Simulation summary

With PET-OMAD-S (machine-learned potential), we obtain for MgTaOs2C4 (P4mm) a lowest zone-center optical phonon frequency (negative if imaginary) of -25.34 cm⁻¹.
With PBE+D3(BJ), we obtain for W3ReS8 (P-6m2) an E_form of -0.82 eV atom⁻¹.
Experiment gives unstrained Na3Sb (Na3As type, P63/mmc) a density of 2.67 g/cm³. With r²SCAN, we obtain for Na3Sb (Pmm2) (+2.4% axial strain in the [010] direction) a length of lattice vector a of 3.447 Å, a b-axis length of 5.541 Å, a cell length c of 5.993 Å, a crystallographic density Dx of 2.767 g/cm3, an average nearest-neighbor distance ⟨dNN⟩ of 3.278 Å and a minimum first-shell coordination distance d_min of Na of 3.225 Å.
In experiments on unstrained TiN (rock-salt (B1), Fm-3m), the band gap is 0 eV (a metal, no gap). Calculations on rocksalt TiN (under uniaxial strain of +1.5% in the [111] direction, other dimensions fixed) with optB88-vdW yield a computed band-gap energy of 0.00 eV.
With GGA-PBE, we obtain for ScYSi2O7 (C2) (on the lattice of ScInSi2O7) a lowest zone-center optical phonon frequency (negative if imaginary) of 119.8 cm⁻¹.
Calculations on MgSnSi2O7 (C2) with SevenNet-l3i5 (machine-learned potential) yield a volume of 11.6 Å³ per atom.
With GGA-PBE, we obtain for CaCdCo4O8 (F-43m) (remark: doubtful) a computed lowest direct bandgap of 0.559 eV.
With MACE-MPA-0 (machine-learned potential), we obtain for YLaSiGeO7 (P1) (+2.4% biaxial strain parallel to (010)) an E_strain of 7.890 meV atom⁻¹ and a mean biaxial stress (tension positive) of 3.546 GPa.